Simulation summary

compound	symmetry	functional	highest polar longitudinal frequency [cm-1]
HfMnMgS4	Imma	r²SCAN and PBEsol+U	387
MnY4Se7	Cm	r²SCAN+rVV10 and HSE06	253